Calculated properties

La₂TaSbO₈ (Cm, No. 8) (ε_biax = +2% in the (010) plane) was studied in DFT (PBEsol), where its a-axis lattice constant equals 14.93 Å, its b equals 3.920 Å, its c lattice constant equals 5.706 Å, its calculated density equals 7.045 g/cm³, its mean NN distance equals 2.039 Å and its shortest center-to-vertex distance in the O coordination polyhedron equals 1.905 Å.